First-principles data

[PBE+D3(BJ)] Re2WTiTe8 (Pm): density = 9.386 g/cm³, mean distance to the nearest neighbour = 2.707 Å, lattice constant a = 6.318 Å, lattice constant b = 3.437 Å, lattice constant c = 13.28 Å, β of the conventional cell = 94.54 °
[DFT (PBEsol)] TiN (titanium nitride) (P63/mmc): density = 5.524 g/cm³, mean distance to the nearest neighbour = 2.105 Å, lattice constant a = 2.912 Å, lattice constant c = 5.067 Å, mean distance from the Ti site to its 6 nearest neighbours = 2.105 Å; vs measured: TiN (Fm-3m): density 5.43 g/cm³ (theoretical (fully dense) value)
[DFT (PBEsol)] Au2ZnO4 (I41/amd): density = 8.789 g/cm³, mean distance to the nearest neighbour = 1.961 Å, lattice constant a = 5.829 Å, mean distance from the Au site to its 4 nearest neighbours = 1.995 Å
[rev-vdW-DF2] Zn3SSe2 (P4/nmm): density = 4.989 g/cm³, mean distance to the nearest neighbour = 2.473 Å, lattice constant a = 4.074 Å, lattice constant c = 15.49 Å, mean distance from the Zn site to its 8 nearest neighbours = 2.686 Å
[DFT (PBEsol)] defect chalcopyrite ZnGa2Te4 (I-4): density = 5.734 g/cm³, mean distance to the nearest neighbour = 2.635 Å, lattice constant a = 5.930 Å, lattice constant c = 11.78 Å, mean distance from the Te site to its 3 nearest neighbours = 2.638 Å; vs measured: density 5.67 g/cm³ (defect chalcopyrite, structure type marked uncertain), a = 5.937, c = 11.87 Å (defect chalcopyrite, 298 K, structure uncertain)
[DFT-LDA] VOF (Pnma): density = 5.100 g/cm³, mean distance to the nearest neighbour = 1.991 Å, lattice constant a = 6.947 Å, lattice constant b = 3.177 Å, lattice constant c = 5.071 Å, shortest distance from V to another atom = 1.960 Å; vs measured: VOF (rutile, P42/mnm): density 4.46 g/cm³ (directly observed density)
[DFT (PBE)] InAlO3 (Cm): density = 5.439 g/cm³, mean distance to the nearest neighbour = 1.912 Å, lattice constant a = 12.30 Å, lattice constant b = 3.179 Å, lattice constant c = 5.968 Å, β of the conventional cell = 96.87 °
[DFT (PBE)] BaSr2Hf3O9 (Cmmm): density = 7.631 g/cm³, mean distance to the nearest neighbour = 2.239 Å, lattice constant a = 5.886 Å, lattice constant b = 17.64 Å, lattice constant c = 4.159 Å, mean distance from the Hf site to its 6 nearest neighbours = 2.080 Å
[DFT (PBEsol)] La3Hg (P63/mmc): density = 8.612 g/cm³, mean distance to the nearest neighbour = 3.304 Å, lattice constant a = 7.093 Å, lattice constant c = 5.464 Å, mean distance from the Hg site to its 12 nearest neighbours = 3.439 Å
[r2SCAN meta-GGA] 3R-CuInO2: density = 6.350 g/cm³, mean distance to the nearest neighbour = 1.923 Å, lattice constant a = 3.311 Å, lattice constant c = 17.38 Å, mean distance from the In site to its 6 nearest neighbours = 2.187 Å; vs measured: a = 3.292, c = 17.388 Å (delafossite)
[rev-vdW-DF2] AuGaO2 (gold gallium oxide) (P4mm): density = 9.365 g/cm³, mean distance to the nearest neighbour = 2.068 Å, lattice constant a = 3.776 Å, lattice constant c = 3.715 Å, mean distance from the Ga site to its 4 nearest neighbours = 1.902 Å
[r2SCAN+D3(BJ)] WHf2TiS5Se3 (Pm): density = 6.374 g/cm³, mean distance to the nearest neighbour = 2.489 Å, lattice constant a = 5.975 Å, lattice constant b = 3.419 Å, lattice constant c = 12.57 Å, β of the conventional cell = 91.21 °